DFT results

| Formula | Case | Functional | Remark | Removal energy at the easiest site found, with any ligands taken from the surface [eV] |
|---|---|---|---|---|
| initially bare HfN(100), after adsorbing 9.8 F per nm² | removal of one surface atom as HfF(g), 0.81 nm² cell | r2SCAN+rVV10 | not checked against measurements; a rebuilt layer, which a real surface needn't reach; an upper bound; r2SCAN+rVV10's magnetism here may be an artefact | 7.83 |
| Si(111)(2×2) + 1.3 Cl/nm², adsorbed on the bare adatom–rest-atom surface | removal of one surface atom as SiCl2(g), periodic surface cell, 1.53 nm² in area | rev-vdW-DF2//r2SCAN+rVV10 | not checked against measurements; an upper bound | 4.09 |
| initially bare monoclinic ZrO₂ (1̄11) surface at a HBr coverage of 10.5 nm⁻² | removal of one surface atom as ZrBr4(g), periodic surface cell, 1.33 nm² in area | rev-vdW-DF2//r2SCAN+rVV10 | not checked against measurements; a rebuilt layer, which a real surface needn't reach; an upper bound | 2.33 |
| HF-adsorbed fluorinated w-ZnO(101̄0) (rearranged, with surface F, 4.5 HF/nm²) | removal of one surface atom as H2O(g), periodic surface cell, 1.34 nm² in area | HSE06//r2SCAN+rVV10 | not checked against measurements; a rebuilt layer, which a real surface needn't reach; an upper bound | 1.60 |
| initially bare AlN(10-10), after adsorbing 13.0 F per nm² | removal of one surface atom as AlF3(g), 0.93 nm² cell | HSE06//r2SCAN+rVV10 | not checked against measurements; a rebuilt layer, which a real surface needn't reach; an upper bound; not fully relaxed | 3.34 |
| rearranged form of bare C54-TiSi₂(001), after adsorbing 3.8 Br per nm² | removal of one surface atom as TiBr(g), periodic surface cell, 1.57 nm² in area | RPBE//r2SCAN+rVV10 | not checked against measurements; a rebuilt layer, which a real surface needn't reach; an upper bound | 5.26 |
| Ge(110) with a full top-site H termination (one H per top Ge atom) after adsorbing 4.4 H per nm² | removal of one surface atom as GeH2(g), periodic surface cell, 1.36 nm² in area | rev-vdW-DF2//r2SCAN+rVV10 | not checked against measurements; a rebuilt layer, which a real surface needn't reach; an upper bound | 2.01 |
| monolayer MoS₂ with 8.6 × 10¹⁴ cm⁻² of adsorbed chlorine | removal of one surface atom as SCl(g), periodic surface cell, 1.40 nm² in area | HSE06//r2SCAN+rVV10 | not checked against measurements; a rebuilt layer, which a real surface needn't reach; an upper bound; its electronic state is in doubt | 2.86 |
| 4H-SiC(0001̄) with one H per top C atom, after an uptake of 6.1 HCl nm⁻² | removal of one surface atom as SiCl4(g), periodic surface cell, 0.98 nm² in area | RPBE//r2SCAN+rVV10 | not checked against measurements; a rebuilt layer, which a real surface needn't reach; an upper bound; on the hexagonally stacked one of this polytype's two terraces | 1.10 |
| RuAl(110) slab, initially bare, with O surface coverage of 12.0 atoms per square nanometre | removal of one surface atom as AlO(g), periodic surface cell, 1.00 nm² in area | RPBE//r2SCAN+rVV10 | not checked against measurements; a rebuilt layer, which a real surface needn't reach; an upper bound; r2SCAN+rVV10's magnetism here may be an artefact | 5.51 |
| InP(110) slab, initially bare, with I surface coverage of 8.2 atoms per square nanometre | removal of one surface atom as InI3(g), periodic surface cell, 1.47 nm² in area | rev-vdW-DF2//r2SCAN+rVV10 | not checked against measurements; a rebuilt layer, which a real surface needn't reach; an upper bound | 0.78 |
| HF adsorbed at 3.1 nm⁻² on fluorinated bixbyite Y₂O₃(111) bearing 3.1 bridge-bonded F per nm² | removal of one surface atom as H2O(g), periodic surface cell, 1.94 nm² in area | RPBE//r2SCAN+rVV10 | not checked against measurements; a rebuilt layer, which a real surface needn't reach; an upper bound | 0.95 |
| ZrN(100) slab, initially bare, with H surface coverage of 28.6 atoms per square nanometre | removal of one surface atom as NH3(g), periodic surface cell, 0.84 nm² in area | r2SCAN+rVV10 | not checked against measurements; a rebuilt layer, which a real surface needn't reach; an upper bound | 2.28 |
| fluorinated monoclinic HfO2(001), with 7.6 bridging F per nm², after adsorbing 1.9 HF per nm² | removal of one surface atom as H2O(g), 1.05 nm² cell | r2SCAN+rVV10 | not checked against measurements; an upper bound; the starting surface has a lower form | 2.04 |
| reorganized amorphous Ta₂O₅ surface with OH termination after HCl adsorption to a coverage of 4.7 nm⁻² | removal of one surface atom as H2O(g), periodic surface cell, 1.27 nm² in area | RPBE//r2SCAN+rVV10 | not checked against measurements; a rebuilt layer, which a real surface needn't reach; an upper bound; one patch of a glass that a learned potential made; the starting surface has a lower form | 0.36 |
| initially clean Ir(100) after adsorption of 13.6 F atoms per nm² | removal of one surface atom as IrF4(g), periodic surface cell, 1.18 nm² in area | rev-vdW-DF2//r2SCAN+rVV10 | not checked against measurements; an upper bound | 3.42 |
| clean Si₀.₅Ge₀.₅(100)-p(2×2) with asymmetric dimers after uptake of 6.5 O/nm² | removal of one surface atom as Si(g), periodic surface cell, 1.23 nm² in area | HSE06//r2SCAN+rVV10 | not checked against measurements; a rebuilt layer, which a real surface needn't reach; an upper bound; one random arrangement of the alloy | 5.98 |
| initially clean Rh(100) after adsorption of 20.9 Cl atoms per nm² | removal of one surface atom as RhCl(g), periodic surface cell, 1.15 nm² in area | RPBE//r2SCAN+rVV10 | not checked against measurements; a rebuilt layer, which a real surface needn't reach; an upper bound; r2SCAN+rVV10's magnetism here may be an artefact | 3.36 |
| initially bare cubic TaN(100), after replacing 2.6 N per nm² by 3 Cl each | removal of one surface atom as TaCl(g), periodic surface cell, 0.77 nm² in area | rev-vdW-DF2//r2SCAN+rVV10 | not checked against measurements; an upper bound; r2SCAN+rVV10's magnetism here may be an artefact; the starting surface has a lower form | 8.22 |
| initially clean Ag(100) after adsorption of 18.1 O atoms per nm² | removal of one surface atom as AgO(g), periodic surface cell, 1.33 nm² in area | rev-vdW-DF2//r2SCAN+rVV10 | not checked against measurements; a rebuilt layer, which a real surface needn't reach; an upper bound; the slab may be too thin | 3.93 |
| rearranged form of fluorinated α-Al2O3(1-102), with terminal F and bridging F, after adsorbing 3.3 HF per nm² | removal of one surface atom as AlF3(g), periodic surface cell, 1.22 nm² in area | RPBE//r2SCAN+rVV10 | not checked against measurements; a rebuilt layer, which a real surface needn't reach; an upper bound | 1.58 |
| initially bare Mo(211), after adsorbing 16.5 Br per nm² | removal of one surface atom as MoBr2(g), 0.97 nm² cell | RPBE//r2SCAN+rVV10 | not checked against measurements; a rebuilt layer, which a real surface needn't reach; an upper bound | 2.95 |
| GaN(10-10), with one OH on each top Ga and one H on each top N, after replacing 6.1 OH per nm² by Br | removal of one surface atom as GaBr3(g), 0.99 nm² cell | r2SCAN+rVV10 | not checked against measurements; an upper bound | 4.97 |
| initially bare monoclinic WO₃ (001) surface at a HCl coverage of 3.7 nm⁻² | removal of one surface atom as WO2Cl2(g), periodic surface cell, 1.08 nm² in area | RPBE//r2SCAN+rVV10 | not checked against measurements; an upper bound | 0.61 |
| initially clean Cu₂O(111) with 7.3 adsorbed HBr molecules per nm² | removal of one surface atom as H2O(g), periodic surface cell, 1.24 nm² in area | RPBE//r2SCAN+rVV10 | not checked against measurements; a rebuilt layer, which a real surface needn't reach; an upper bound | -0.04 |
| originally bare rutile-type GeO₂(110) slab with 1.9 O nm⁻² removed and 2 Br added in place of each | removal of one surface atom as GeBr4(g), periodic surface cell, 1.07 nm² in area | rev-vdW-DF2//r2SCAN+rVV10 | not checked against measurements; an upper bound; sensitive to the slab's thickness | 2.27 |
| anatase TiO₂(001) with 10.9 HCl per nm² adsorbed on the clean surface | removal of one surface atom as H2O(g), periodic surface cell, 1.28 nm² in area | r2SCAN+rVV10 | not checked against measurements; a rebuilt layer, which a real surface needn't reach; an upper bound; may include the layer's own relaxation; the starting surface has a lower form | 0.89 |
| initially bare Al(100), after adsorbing 3.1 N per nm² | removal of one surface atom as Al(g), 1.27 nm² cell | rev-vdW-DF2//r2SCAN+rVV10 | not checked against measurements; a rebuilt layer, which a real surface needn't reach; an upper bound | 3.96 |
| initially bare In0.5Ga0.5As(110), after adsorbing 2.7 Cl per nm² | removal of one surface atom as InCl3(g), 1.46 nm² cell | HSE06//r2SCAN+rVV10 | not checked against measurements; a rebuilt layer, which a real surface needn't reach; an upper bound; the alloy is an ordered stand-in | 2.57 |
| initially clean Ru(101̄0) after adsorption of 26.2 F atoms per nm² | removal of one surface atom as RuF2(g), periodic surface cell, 0.92 nm² in area | rev-vdW-DF2//r2SCAN+rVV10 | not checked against measurements; a rebuilt layer, which a real surface needn't reach; an upper bound; its electronic state is in doubt | 3.85 |
| CoSi₂(111) with Si–Co–Si trilayer termination and 8.2 O atoms nm⁻² adsorbed on the initially clean surface | removal of one surface atom as SiO(g), periodic surface cell, 1.10 nm² in area | r2SCAN+rVV10 | not checked against measurements; a rebuilt layer, which a real surface needn't reach; an upper bound | 3.88 |
| diamond(100)-(2×1), with one H on each dimer atom, after adsorbing 7.9 O per nm² | removal of one surface atom as C(g), periodic surface cell, 1.01 nm² in area | r2SCAN+rVV10 | not checked against measurements; an upper bound | 10.16 |